Calculated properties

Compound	Symmetry	Case	Functional	Remark	Na-Cl bond length (most elongated bond of this type) under a shear strain of 14.9% [angstrom]	Na-Cl bond length (most elongated bond of this type) under a shear strain of 15.8% [angstrom]	Na-Cl bond length (most elongated bond of this type) under a shear strain of 16.6% [angstrom]	Na-Cl bond length (most elongated bond of this type) under a shear strain of 17.5% [angstrom]	Na-Cl bond length (most elongated bond of this type) under a shear strain of 18.4% [angstrom]	Na-Cl bond length (most elongated bond of this type) under a shear strain of 19.2% [angstrom]
NaCl	No. 225	pure shear stress on the (110) plane in the [1-10] direction	r²SCAN	past the first instability in r2SCAN	3.075	3.095	3.115	3.135	3.155	3.176